W self-diffusion along the Σ17 (530)[001] symmetric tilt grain boundary in bcc W
functional: GGA-PBEsol
remark: the same calculation in r2SCAN missed its lab check
activation energy for W vacancy migration along [001]: 1.32 eV
activation energy for W vacancy migration along [3-50]: 1.32 eV
W self-interstitial migration energy along [001]: 1.06 eV
W self-interstitial migration energy along [3-50]: 1.59 eV